Crystal  Space group  System  Method  Change in volume [%]
W₃N  P6₃22, No. 182  at 12 GPa  r²SCAN  -3.132
PrRbSe₂  R3̄m, No. 166  at 1 GPa  PBEsol  -2.657
Y3InN2  P63/mmc  at 8 GPa  r²SCAN  -6.261
CH₄N₂Se  P4/nmm, No. 129  at 0.5 GPa  HSE06+D3  -2.516
Ru₃SrBa₂O₉  R3̄m, No. 166  at 6 GPa  r²SCAN  -4.257
NbZrC  P3̄m1, No. 164  at 5 GPa  r²SCAN  -2.787
BaBe2ZnB2O6F2  P-3  at 8 GPa  HSE06  -7.474
C9H9ClO3  P21  at 1.5 GPa  r2SCAN+D3(BJ)  -9.184
NbSn2S3Se3  R3  at 2 GPa  r2SCAN+rVV10  -5.587
Ga2Al2B3As7  R3m  at 10 GPa  r²SCAN  -8.793
Au6Al  R-3  at 10 GPa  r²SCAN  -6.396
InCuAg  P6̄m2, No. 187  at 9 GPa  r²SCAN  -7.237
In₃Ni₂Mn  P4/mmm, No. 123  at 1.5 GPa  PBEsol  -1.237
In2Al4As5Sb  P3m1  at 2 GPa  HSE06  -2.816
ordered Na₀.₅Li₀.₅Sn₂Cl₅  I422, No. 97  at 6 GPa  r²SCAN  -17.73
Al₃Co₄Si  P4/mmm, No. 123  at 2.5 GPa  PBEsol  -1.202
NbRu5CoAl5  I-4m2  at 9 GPa  r²SCAN  -3.668
Pd9Ni2Au  P4/mmm  at 6 GPa  PBEsol  -2.734
Ga₆Au₃Pd  P3m1, No. 156  at 16 GPa  r²SCAN  -11.10
C₄F₆  R3̄m, No. 166  at 4.5 GPa  HSE06+D3  -20.77
LuYN₂  P3̄m1, No. 164  at 8 GPa  r²SCAN  -4.084
Zr₅S₄  I4/m, No. 87  at 10 GPa  r²SCAN  -8.669
ordered InSb₀.₅As₀.₅  P6̄m2, No. 187  at 3 GPa  r²SCAN  -4.379
Cs2NiTeO6  P-3m1  at 4 GPa  HSE06  -10.03
C₁₈H₁₂N₂O₂  C2, No. 5  at 6 GPa  r2SCAN+D3(BJ)  -20.70
CClN  I4mm  at 6 GPa  HSE06+D3  -30.83
Ta5AgIn4  P4/mmm  at 4 GPa  r²SCAN  -2.468
ordered Zr₀.₅Ti₀.₅SeTe  P3m1, No. 156  at 4.5 GPa  r2SCAN+D3(BJ)  -10.41
Pd₃Co  R3̄m, No. 166  at 15 GPa  PBEsol  -5.993
Ni₂SSe₂  R3̄m, No. 166  at 6 GPa  r2SCAN+rVV10  -6.434
layered perovskite RuSr₂O₄  -  at 15 GPa  r²SCAN  -7.958
CS₂  P4₂/mnm, No. 136  at 1 GPa  HSE06+D3  -16.93